Task: estimate the ωB97M-V/SMD//B3LYP-D4 result for the aqueous-phase reaction of HCl with SiH(SiH₃)₂-SiH₃ (Si cluster model) that breaks the Si-Si bond (direct reaction with 1 M pre-associated etchant without forming an adduct, 3 extra explicit solvent waters) (remark: this method missed its lab check).
Answer: Gibbs energy barrier at 25 °C (largest rise from the reactants or any minimum reached first) 138.6 kJ/mol and log10 of the Eyring rate per bond in s⁻¹ (25 °C, 1 mol/L of preassociated etchant) -11.5

Task: estimate the HSE06+rVV10 on r²SCAN+rVV10 geometries result for one manganese atom on a suspended hexagonal BN single layer with one nitrogen monovacancy (at its adsorption site for approach from above, sheet supercell of 71 atoms).
Answer: highest filled level relative to the vacuum (on the atom's side) -3.89 eV and lowest empty level relative to the vacuum (on the atom's side) -2.55 eV

Q: What does transition-state theory on rev-vdW-DF2//r²SCAN+rVV10 give for the reaction N-H* + HfCp(NMe2)3 → N-Hf(C5H5)(NMe2)2* + HNMe2 (HfCp(NMe2)3 = (cyclopentadienyl)tris(dimethylamido)hafnium) on amorphous Si₃N₄ bearing 4.3 fluorine atoms and 4.3 NH groups per square nanometer (1.16 nm² periodic slab, gas held at 10 Pa) (remark: this method missed its lab check on sticking probabilities; crowded by its periodic images; its edge-sharing tetrahedra may be unusually reactive; one patch of a glass that a learned potential made; other bonds change too; the adsorbed molecule has a nearly broken bond; the slab has a lower form)?
A: The Arrhenius activation energy of the reaction from the adsorbed state (250 °C) is 0.56 eV and the log10 of the rate constant of the reaction from the adsorbed state in s⁻¹ (250 °C) is 7.1.

Q: What does PBE0-D3(BJ)/SMD//B3LYP-D4 give for the aqueous cleavage of the Si-O bond of Si(OSiH3)F2-OSiH3 (a cluster model of SiO2) by water (helped by HF) (3 further explicit waters, etchant at 1 mol/L, associative path) (remark: this method missed its lab check)?
A: The Gibbs energy barrier at 25 °C (largest rise from the reactants or any minimum reached first) is 63.5 kJ/mol and the log10 of the Eyring rate per bond in s⁻¹ (25 °C, 1 mol/L of etchant) is 1.7.

Task: estimate the PBE0-D3(BJ) result for the gas-phase reaction Al(dmap)Cl2 → Al(CH3)Cl2 + CH3N(CH3)CH2CHO (dmap: 1-dimethylamino-2-propoxide) (remark: not checked against measurements).
Answer: reaction enthalpy at 298 K 300.9 kJ/mol and reaction entropy at 298 K and 1 bar 223 J/(mol K)

Task: estimate the B3LYP-D4/C-PCM with 12 explicit outer waters result for aqueous [MoO2(C2O4)2]²⁻ (octahedral, singlet, ligand bound by 4 carboxyl O; ligand, in any protonation state: oxalate).
Answer: mean bond length from Mo to the ligand's carboxyl O 2.120 Å, mean bond length from Mo to oxo 1.700 Å, number of hydrogen bonds donated to the outer waters 0.00 and number of hydrogen bonds accepted from the outer waters 9

Q: What does B2GP-PLYP-D3(BJ)//ωB97X-D3(BJ) give for electron ionization of gaseous Hf(CF₃)Cl₃ with neutral loss of HfCl₃ to leave CF₃⁺ and 2 free electrons (remark: not checked against measurements)?
A: The thermochemical threshold energy at 0 K is 12.21 eV.

Q: What does CCSD(T)//ωB97X-D3(BJ) give for gaseous AsH(vinyl) (name: hydrido(vinyl)arsenic) (remark: not checked against measurements)?
A: The vertical ionization energy is 8.18 eV, the adiabatic ionization energy is 8.14 eV, the vertical electron affinity is 1.17 eV, the adiabatic electron affinity is 1.28 eV and the anion vertical detachment energy is 1.27 eV.

Q: What does r²SCAN-D4//ωB97X-D3(BJ) give for ion-pair production of [SF₅]⁺ and [SF₅]⁻ from S₂F₁₀ by electron impact in the gas phase (parent molecule: disulfur decafluoride) (remark: not checked against measurements)?
A: The thermochemical threshold energy at 0 K is 7.34 eV.

Q: What does DFT-PBEsol give for carbon in an interstitial position in AuAl in P2₁/m (cell_angle_beta 92) (remark: not checked against measurements; may depend on the cell's size)?
A: The formation energy relative to that of C's most stable site (extreme Au-rich limit, where a native defect costs no energy) is 0.00 eV, the formation energy relative to that of C's most stable site (extreme Al-rich limit, where a native defect costs no energy) is 0.86 eV and the formation energy relative to that of C's most stable site (chemical potentials midway between their two extremes) is 0.38 eV.

Q: What does HSE06 (relaxed in HSE06) give for interstitial hydrogen in amorphous indium gallium zinc oxide (In:Ga:Zn = 1:4:1) (174-atom cell, configuration 1, Fermi energy at the conduction band edge, ½H₂ reference) (remark: a learned potential made the glass; not checked against measurements; includes a lasting rearrangement of the glass)?
A: The formation energy at the most stable site (charge -1, as a hydroxyl beside two trapped electrons) is -0.03 eV.

Q: What does DFT-r2SCAN give for an In atom (bonded to 5 O; to 6 O without the defect; 2.41 Å from the defect) at interstitial H (charge -1; as a hydroxyl; nearest metals Ga at 2.3 Å, In at 2.4 Å, Ga at 2.4 Å, Ga at 2.6 Å and In at 3.0 Å) in InGaZnO₄ in the amorphous state (remark: not checked against measurements; a learned potential made the glass; metals trap two of the electrons, and in HSE06 such forms are almost never as stable as charge +1; includes a lasting rearrangement of the glass; without the cell's charged background, about 0.2 eV higher per unit of positive charge; with the core hole its sign may differ)?
A: The initial-state In 1s binding-energy shift (relative to its element's mean in the defect-free film) is 0.26 eV and the initial-state In 1s binding-energy shift (relative to the same atom without the defect) is 0.41 eV.

Task: estimate the rev-vdW-DF2 result for the surface dissociation step SiH₂SiH₂(ad) → 2 SiH₂(ad) on CoSi(100), Co/Si termination (remark: the saddle has no imaginary mode on a rigid slab).
Answer: Si-Si distance in the transition state (breaking bond) 3.16 Å, net Bader charge on the adsorbate in the transition state 0.36 e and zero-point correction to the forward barrier -0.02 eV

Q: What does optB88-vdW//rev-vdW-DF2 give for cyclo-C(CH₂CH₃)CH₂CHCHCHCH adsorbed on Ru(10-15) (remark: the same calculation in rev-vdW-DF2 missed its lab check)?
A: The formation energy (against CH4(g) and H2(g)) is 4.74 eV.

Task: estimate the harmonic transition-state theory on optB88-vdW//rev-vdW-DF2 result for the reaction ScI3* + AlI2* → AlI3* + ScI2* on Al/Sc-terminated Al3Sc(111) (remark: the same calculation in rev-vdW-DF2 missed its lab check on barriers; the barrier may be too low, as DFT didn't follow the whole path; a lower minimum lies just before the saddle).
Answer: log10 of the forward rate constant in s⁻¹ (200 °C, per site at unit coverages) 5.4, log10 of the forward rate constant in s⁻¹ (300 °C, per site at unit coverages) 6.8 and log10 of the forward rate constant in s⁻¹ (400 °C, per site at unit coverages) 7.8

Task: estimate the PBEsol on r²SCAN geometries result for the model's 3 Mo atoms bonded to ten Mo and two Hf in the electrode in a stack of monoclinic HfO2(010) between Mo(110) electrodes (remark: atoms' shifts narrowly missed their lab check; one small model of the interface).
Answer: mean initial-state Mo 3d binding-energy shift (relative to the mean line inside the electrode) -0.26 eV, lowest initial-state Mo 3d binding-energy shift (relative to the mean line inside the electrode) -0.27 eV and highest initial-state Mo 3d binding-energy shift (relative to the mean line inside the electrode) -0.23 eV

Task: estimate the rev-vdW-DF2 result for the atomic H adsorbate on the Pd(111) slab (1.7 H/nm², most stable site).
Answer: height of H above the clean surface's top atoms 0.84 Å, distance from H to the nearest Pd 1.81 Å and Bader charge of H -0.07 e

Q: What does CCSD(T)//ωB97X-D3(BJ) give for the gas-phase dissociative electron attachment e⁻ + SeS2 → SeS⁻ + S (remark: not checked against measurements)?
A: The thermochemical threshold energy at 0 K is 0.50 eV.

Task: estimate the DFT (LDA) result for La-doped polar orthorhombic (Pca2_1) Hf₀.₅Zr₀.₅O₂ with La on 6.25% of cation sites, compensating vacancies on 1.56% and uncompensated vacancies on 1.56% of the O sites (zero stress, one Hf₁₅Zr₁₅La₂O₆₂ special quasirandom structure (SQS)) (remark: not checked against measurements).
Answer: lattice constant a 5.219 Å, lattice constant b 5.014 Å and lattice constant c 5.051 Å

Q: What does DFT-PBEsol give for layered hexagonal (held flat) GaN with compensating vacancies on 4.17% of the cation sites and compensating vacancies on 4.17% of the N sites (σ = 0, Ga₄₆N₄₆ supercell) (remark: not checked against measurements)?
A: The energy relative to the wurtzite phase is 352.5 meV per formula unit.

Q: What does DFT-r2SCAN give for the hcp Ru(0001) / 3 atomic planes of O-terminated rutile RuO2(100) / hcp Ru(0001) junction (listed bottom to top, 12:5:12 surface-cell match, strain ≤ 3%, close-packed rows parallel) (remark: this method missed its lab check; an idealized interface; a layer is distorted or partly rebuilt; a lower structure may exist)?
A: The work of adhesion (between the RuO2 and the upper Ru) is 4.45 J/m².

Q: What does RPBE on r²SCAN+rVV10 geometries give for one Fe atom on free-standing graphene with a Stone-Wales defect (remark: the same calculation in r2SCAN+rVV10 missed its lab check)?
A: The binding energy (at its deepest site, against the free atom, positive if bound) is 0.69 eV, the energy relative to the free atom (at the transition state for passing through) is 1.90 eV, the energy relative to an adatom on the pristine sheet (at its deepest site) is -0.71 eV and the energy relative to an adatom on the pristine sheet (at the transition state for passing through) is 1.87 eV.

Q: What does DFT-HSE06 give for nitrogen in an interstitial position in corundum (aluminum(III) oxide) (charge 0, spin 1/2, about C1 symmetry, nucleus: Al with 5 O at 1.83 to 2.08 Å and 1 N at 1.92 Å, 1.92 Å from the atom with the most spin) (remark: the isotropic part lacks core polarization)?
A: The isotropic ²⁷Al hyperfine coupling a is -17.2 MHz and the axial ²⁷Al hyperfine coupling b (A∥ = a + 2b) is 0.69 MHz.

Q: What does ωB97M-V/SMD//B3LYP-D4 give for the Al–N bond-breaking reaction of the AlN model cluster Al(OH)₂(H₂O)-NHAl(OH)₂(H₂O) with AcOH in water (3 additional explicit water molecules, 1 M etchant, pathway in which the metal first binds the incoming group) (remark: this method missed its lab check; includes the metal's uptake of water; the metal may hold too few waters; forms with a further bridge, which can be much lower, were left out)?
A: The electronic energy of the reactant complex relative to the separated reactants is -75.4 kJ/mol, the electronic energy of the first transition state relative to the separated reactants (Al-O forms) is -58.1 kJ/mol, the electronic energy of the intermediate relative to the separated reactants (with the bond whole and a new group other than water on the metal) is -103.3 kJ/mol, the electronic energy of the second transition state relative to the separated reactants (Al-N breaks and H transfer) is -45.9 kJ/mol and the electronic energy of the product complex relative to the separated reactants is -118.4 kJ/mol.

Task: estimate the DFT-r2SCAN result for interstitial H (charge 0; as H on metal; nearest metals Zn at 1.7 Å, Ga at 2.5 Å, Ga at 2.8 Å, Ga at 2.9 Å and In at 2.9 Å) in a-In–Ga–Zn–O with cation ratio In:Ga:Zn = 1:2:1 (remark: not checked against measurements; a learned potential made the glass; this form is never the stable one in HSE06).
Answer: standard deviation of the whole ESR pattern from In, Ga and H hyperfine splittings 18.3 mT, standard deviation of the whole ESR pattern from In, Ga and H hyperfine splittings (without the nucleus that adds most) 3.5 mT and participation ratio of the spin (as a share of a cell of about 170 atoms) 0.034

Q: What does binary-encounter-Bethe (BEB) theory on Hartree-Fock orbitals with an ωB97M-V threshold give for gaseous Si(NSi2H6) (name: (disilylamido)silicon) (remark: not checked against measurements)?
A: The total electron-impact ionization cross section at 50 eV is 13.5 Å², the total electron-impact ionization cross section at 70 eV is 13.6 Å², the total electron-impact ionization cross section at 100 eV is 12.7 Å², the total electron-impact ionization cross section at 200 eV is 9.45 Å², the total electron-impact ionization cross section at 500 eV is 5.27 Å² and the total electron-impact ionization cross section at 1000 eV is 3.13 Å².

Q: What does RPBE//rev-vdW-DF2 give for the bimolecular surface reaction of Al(CH₃)₃I and MoO₂I adsorbates to Al(CH₃)₂I and MoO₂(CH₃)I adsorbates on the (110) face of molybdenum (remark: an adsorbate has partly split; a pose with a barely broken bond is lower; a bond is so stretched that an adsorbate may be little more than its pieces; close to its periodic image, so may depend on the cell's size; the path may rise further; the barrier may be far too high, as the path may not begin at the reactant's lowest pose; only an estimate, as no saddle converged; a reactant or product has no intact minimum)?
A: The activation barrier from the separately adsorbed reactants is 0.45 eV.

Task: estimate the RPBE result for the jump of one matrix nickel atom into an adjacent vacant nickel site in NiAl (nickel monoaluminide) in Pm-3m (jump distance 2.86 Å, fractional displacement (1, 0, 0)) (remark: not checked against measurements).
Answer: energy barrier 2.42 eV

Q: What does r²SCAN+rVV10 give for a surface Al atom (bonded to 6 Ru and 3 Al, and to C and Mo of the adsorbate; level with the adsorbate-free surface's top heavy atom; one of 2 alike) beside intact adsorbed Mo(CO)6 on clean RuAl(110) slab (at a coverage of 1.00/nm²) (remark: at best metastable, as a reacted form is lower)?
A: The shortest bond length Al-Ru is 2.52 Å, the longest bond length Al-Ru is 2.66 Å, the shortest bond length Al-Al is 2.91 Å, the longest bond length Al-Al is 2.98 Å, the bond length Al-C (to the adsorbate) is 2.35 Å and the bond length Al-Mo (to the adsorbate) is 2.83 Å.

Task: estimate the DFT-r2SCAN result for an O atom (bonded to 3 In at 2.12 to 2.18 Å) in amorphous InZnO_x (In/Zn = 5/1) (quenched, defect-free, sample ID 1) (remark: such values missed their lab check; a learned potential made the glass).
Answer: quadrupole coupling C_Q of ¹⁷O 5.87 MHz and field-gradient asymmetry η 0.66

Task: estimate the r²SCAN+rVV10 result for the reaction PH2* → PH* + H* (decomposition of an adsorbed fragment; the group's H moves to a surface C atom that is two bonds from its site) at two neighbouring atoms of a step's edge (C-PH2 and bare C) on H-precovered 4H-SiC(0001) surface with bilayer steps, bare only where the reaction needs open sites (cell cross-section 2.62 nm² parallel to the surface) (remark: not checked against measurements).
Answer: reaction energy -1.05 eV

Task: estimate the HSE06 on r²SCAN+rVV10 geometries result for monoclinic P21/c ZrO₂ doped with 6.25% Ti on the cation sites (εxx = εyy = +3% referred to the polar phase's (111) plane, this phase's own lowest-energy orientation, one SQS realization, Zr₃₀Ti₂O₆₄) (remark: not checked against measurements; the polar phase is strongly distorted).
Answer: highest filled level relative to the polar Pca21 film's (aligned at the anions) -0.11 eV and lowest empty level relative to the polar Pca21 film's (aligned at the anions) -0.05 eV